Task: estimate the r²SCAN+rVV10//PBE0-D3(BJ) result for the gas-phase reaction CH3N(CH3)CHCHN(CH3)CH3 → CH3N(CH3)CHCHNCH3 + CH3.
Answer: ΔH_298K of reaction 209.4 kJ/mol

Q: What does scalar-relativistic PBE0 give for a neutral Rb atom interacting with a neutral Sr atom in vacuum (zero of energy at infinitely separated atoms, lowest electronic state obtained) (remark: not checked against measurements)?
A: The pair interaction energy at an interatomic distance of 3.5 Å is 0.297 eV, the pair interaction energy at an interatomic distance of 3.75 Å is 0.055 eV and the pair interaction energy at an interatomic distance of 4 Å is -0.088 eV.

Task: estimate the ωB97M-V//ωB97X-D3(BJ) result for gaseous ScI⁺ (cation of: scandium monoiodide).
Answer: 2S+1 (ground state) 2

Q: What does rev-vdW-DF2//r²SCAN+rVV10 give for the etch step HBr(g) → Br (on 3 Ta) + H (on 3 Ta) (HBr breaking its H-Br bond) on bare θ-TaN(0001), ending in Ta (0.89 nm² surface cell) (remark: not checked against measurements; its electronic state is in doubt; the surface is metastable, as it has a lower form)?
A: The ΔE from the separated reactants to the product is -3.90 eV.